Simulation summary

Calculations on ZnHg5SeTe5 (P1) with r2SCAN+SOC yield a calculated ε(lowest unoccupied) − ε(highest occupied) of 0.000 eV.
With hybrid DFT (HSE06), we obtain for I_{Cl} in RbBr2Cl (P-1) (1 of 6 replaced) a calculated widest band gap in the vicinity of the Fermi level of 3.102 eV and a calculated ε(lowest unoccupied) − ε(highest occupied) of 3.102 eV.
Calculations on a two-dimensional structure of Sn3HfS5Se3 (Pm) (layer count 1) with HISS yield a calculated bandgap of 1.36 eV.
With hybrid DFT (HSE06), we obtain for Va_{Si}[0] (site 2 of 2) in SnSi2Ge3 (P6_3mc) (36-atom supercell) (remark: doubtful: the moment doesn't fit the electron count, so bands are partly filled on this k-mesh) a M_tot per cell of 0.998 Bohr magnetons and a largest atomic spin magnetic moment of 0.064 Bohr magnetons.
With DFT-PBEsol, we obtain for the (110) surface of Mn4Co3Ni (P4/mmm) (10.0 Å film) an E_vac − EF of 4.79 eV.
Calculations on the Au3Mn (0001) surface (P6_3/mmc) (slab thickness = 11.7 Å) with DFT (r2SCAN) (remark: not the ground state) yield an E_vac − EF of 4.82 eV.
Calculations on gray tin (Sn) with DFT (LDA) yield a D(E) averaged from about 0.4 eV below to about 0.4 eV above EF of 0.057 states/eV per atom.
With TPSS, we obtain for Au_{Ru} in Al2CuIrRu2 (P4/mmm) (1 of 8 replaced) (remark: doubtful: it includes the strain energy of another functional's geometry) a substitution energy E_sub of -0.35 eV.